We ran revPBE on InBSbAs in No. 160 and found that its energy of formation is 0.1 eV per atom.

We ran SevenNet-l3i5 (machine-learned potential) on OsFeSb3As in No. 6 and found that its energy of formation is -0.1 eV per atom.

When Sc3Y2GaN6 in No. 146 is calculated with PET-OMAD-S (machine-learned potential), the energy of formation is -1.6 eV per atom.

When TiZr2NbSi4 in No. 25 is calculated with DFT (PBEsol), the energy of formation is -0.5 eV per atom.

We ran PET-MAD-S 1.6 (machine-learned potential) on AlB6N4P3 in Cm (remark: doubtful: it relaxed to a cell whose proportions differ from the given one's by over 8%) and found that its energy of formation is -0.5 eV per atom.

We ran DFT (PBE) on Y4Sb2Se3 in No. 215 and found that its energy of formation is -1.0 eV per atom.

We ran DFT (PBEsol) on MgSn2TeO6 in No. 225 and found that its energy of formation is -1.4 eV per atom.

We ran DFT (PBEsol) on ordered SnSe0.25S0.75 in No. 221 and found that its energy of formation is -0.4 eV per atom.

When InAl5As2Sb4 in P3m1 is calculated with PET-MAD-S 1.6 (machine-learned potential), the energy of formation is -0.3 eV per atom.

When PdRu3GeSi3 in No. 6 is calculated with DFT (PBEsol), the energy of formation is -0.6 eV per atom.

We ran TPSS on K2AgVTe4 in No. 70 (remark: doubtful: it includes the strain energy of another functional's geometry) and found that its energy of formation is -0.6 eV per atom.

When CdIn4As4S in No. 160 is calculated with r2SCAN meta-GGA, the energy of formation is -0.5 eV per atom.

We ran PW91 on BC2O in No. 17 and found that its energy of formation is 0.0 eV per atom.

We ran DFT (PBEsol) on LaB6 in Pm-3m and found that its energy of formation is -0.5 eV per atom. Experimentally, it has a formation enthalpy of -400 kJ/mol (cubic hexaboride).

When Nb3Co3Ge2Si in P-6 is calculated with RPBE (remark: doubtful: it includes the strain energy of another functional's geometry), the energy of formation is -0.4 eV per atom.

We ran DFT (PBE) on GeSb2Se2Te2 in No. 25 and found that its energy of formation is -0.1 eV per atom.

When PtAgCu2 in No. 12 is calculated with LAK (remark: doubtful: it includes the strain energy of another functional's geometry), the energy of formation is 0.0 eV per atom.

When CdHgBr2I2 in No. 25 is calculated with PBE+D3(BJ), the energy of formation is -0.8 eV per atom.

When thortveitite-type Sc2Si2O7 is calculated with AM05 (remark: doubtful: it includes the strain energy of another functional's geometry), the energy of formation is -3.2 eV per atom.

We ran DFT (PBEsol) on Hg2Cd4Se3Te3 in No. 156 and found that its energy of formation is -0.4 eV per atom.

We ran r2SCAN meta-GGA on TaC in No. 186 and found that its energy of formation is -0.2 eV per atom. In the lab, TaC (Fm-3m) shows a formation enthalpy of -146.5 kJ/mol (298 K).

We ran SCAN on TiSnS2Se2 in No. 8 (remark: doubtful: it includes the strain energy of another functional's geometry) and found that its energy of formation is -0.8 eV per atom.

When In2AlPSb2 in P3m1 is calculated with DFT (PBEsol), the energy of formation is -0.1 eV per atom.

When NiMo in P4/mmm is calculated with SevenNet-l3i5 (machine-learned potential), the energy of formation is 0.0 eV per atom.